First-principles data

formula  space group  case  theory  remark  surface energy γ [J m⁻²]
B2Ba2CdO6  Ccce, No. 68  (001) surface plane  DFT-r2SCAN  -  0.33
GeP2Zn  Pna21, No. 33  (210) surface plane  DFT-r2SCAN  may be polar  0.84
Nb2Ru6B  Fm-3m  (110) surface  DFT-r2SCAN  -  2.89
BiO2SSb  Cmc21, No. 36  (130) surface plane  DFT-r2SCAN  -  0.28
beta-As2Te3  R-3m  (0001) surface  r2SCAN+rVV10  -  0.11
BeH2  P41212  (101) surface  DFT-r2SCAN  -  0.47
GeOTm  P-3m1, No. 164  (10-11) surface plane  DFT-r2SCAN  -  1.08
Al2Cr3Ge4  Fdd2, No. 43  (313) surface plane  DFT-r2SCAN  -  0.95
BaSbTe3  P212121, No. 19  (010) surface plane  DFT-r2SCAN  -  0.30
CdN2Ti  Pna21, No. 33  (010) surface plane  DFT-r2SCAN  -  1.69
N5Ti4  I4/m, No. 87  (001) surface plane  DFT-r2SCAN  -  1.28
K6Mg3As4S12  I-43d  (110) surface  DFT-r2SCAN  -  0.50